First-principles data

Within GGA-PBEsol, PbHg2ZnS4 (I-42m, tetragonal) is found to have a mean electron mass of 0.34 electron masses.
Within DFT-LDA, Mg2SiGeAs4 (I-4, tetragonal) is found to have a mean electron mass of 0.50 electron masses.
PbSb2O6-type CaSb2O6 (P-31m) (-1.5% biaxial strain in the (0001) plane) was studied in rev-vdW-DF2, where its mean electron mass equals 0.40 electron masses.
KNaIn2I3Br (Pm, monoclinic) was studied in GGA-PBEsol, where its mean electron mass equals 0.36 electron masses.
Within r²SCAN, RbTlSe (R3m, rhombohedral) is found to have a mean electron mass of 0.49 electron masses.
Within GGA-PBEsol, Na3SbS2Se2 (Fmm2, orthorhombic) is found to have a mean electron mass of 0.67 electron masses.
CsK2InCl4 (P2/m, monoclinic) was studied in GGA-PBEsol, where its mean electron mass equals 0.68 electron masses.
Within DFT-LDA, BiGaO2S (P4mm, tetragonal) is found to have a mean electron mass of 0.30 electron masses.
aluminum vanadate (P2/c, monoclinic) was studied in GGA-PBEsol, where its mean electron mass equals 1.88 electron masses.
NaCdP (P63/mmc, hexagonal) was studied in PBEsol+D3(BJ) (remark: doubtful: it relaxed to a cell whose proportions differ from the given one's by over 8%), where its mean electron mass equals 0.06 electron masses.
RbPBr6 (C2/m, monoclinic) was studied in HSE, where its mean electron mass equals 0.69 electron masses.
InGa5P4As2 (P3m1) was studied in MS0, where its mean electron mass equals 0.09 electron masses.
Within optB88-vdW, AlGa2AsO7 (Cm, monoclinic) is found to have a mean electron mass of 0.33 electron masses.
Within r²SCAN, AgZn2BO4 (I-42m) is found to have a mean electron mass of 0.30 electron masses.
InGaYP3 (P63mc, hexagonal) was studied in GAM, where its mean electron mass equals 0.13 electron masses.
sodium hexafluorobismuthate (R-3, rhombohedral) was studied in PBEsol+D3(BJ), where its mean electron mass equals 1.14 electron masses.
SnHgS2 (P-3m1, trigonal) was studied in r²SCAN, where its mean electron mass equals 0.33 electron masses.
Al5P4Sb (I-4) was studied in HISS (remark: doubtful), where its mean electron mass equals 0.31 electron masses.
Cu2SnCl6 (R-3) was studied in DFT-LDA, where its mean electron mass equals 0.31 electron masses.
Within r²SCAN, GaAl2BN4 (I-42m, tetragonal) is found to have a mean electron mass of 0.39 electron masses.
Within r²SCAN+SOC, Cu2ZnSiS3Se (Cm) is found to have a mean electron mass of 0.21 electron masses.
Mg6SO3Se2 (P1, triclinic) was studied in mBJ, where its mean electron mass equals 0.34 electron masses.
Within TASK, Cu2ZnBr4 (P-42m, tetragonal) is found to have a mean electron mass of 0.35 electron masses.
Within DFT-LDA, rock salt potassium chloride is found to have a mean electron mass of 0.41 electron masses. Experimentally, it has an electron mass of 0.922 m_e (polaron mass, cyclotron resonance).